Simulation summary

| Compound | Space group | System | Method | Remark | Result |
|---|---|---|---|---|---|
| tetragonal AlCoRuNb | P4mm | neutral cobalt-on-ruthenium antisite (next to 4 Al, 1 Co, 4 Nb and 5 Ru), 48-atom cell | r²SCAN+rVV10 | not the ground state | electronic DOS in a window of about ±0.4 eV centered on the Fermi energy 0.475 states/eV per atom; DOS spin polarization near EF 38.06 %; total spin magnetic moment of the cell 15.14 μB; max. atomic spin moment ms 1.712 μB |
| rhombohedral InIr3B | R-3m | magnesium at the indium position, 1 in 7 | PBEsol | - | electronic DOS in a window of about ±0.4 eV centered on the Fermi energy 0.398 states/eV per atom |
| hexagonal Co3Rh3W2 | P-6m2 | neutral tungsten vacancy (site 2 of 2), 24-atom cell | PBEsol | - | electronic DOS in a window of about ±0.4 eV centered on the Fermi energy 0.957 states/eV per atom; DOS spin polarization near EF -25.23 %; total spin magnetic moment of the cell 9.263 μB; max. atomic spin moment ms 1.210 μB |
| cubic ZnSc3O | Pm-3m | neutral zinc vacancy, 40-atom cell | HSE06 | - | electronic DOS in a window of about ±0.4 eV centered on the Fermi energy 0.528 states/eV per atom |
| monoclinic NbTaTi10 | C2/m | - | rVV10 | - | electronic DOS in a window of about ±0.4 eV centered on the Fermi energy 1.605 states/eV per atom |
| trigonal MoNb2TaC2 | P3m1 | tin at the tantalum position, 1 in 4 | TM | - | electronic DOS in a window of about ±0.4 eV centered on the Fermi energy 0.374 states/eV per atom |
| Mn3Sn | P63/mmc | Bi substituting for Sn, 1 in 6 | r2SCAN | - | electronic DOS in a window of about ±0.4 eV centered on the Fermi energy 0.968 states/eV per atom; DOS spin polarization near EF -12.28 %; total spin magnetic moment of the cell 47.79 μB; max. atomic spin moment ms 2.775 μB |
| tetragonal Al4Pd3Ca2Ge | P-4m2 | silicon at the aluminum position (site 3 of 3), 5% Si | GAM | - | electronic DOS in a window of about ±0.4 eV centered on the Fermi energy 0.455 states/eV per atom |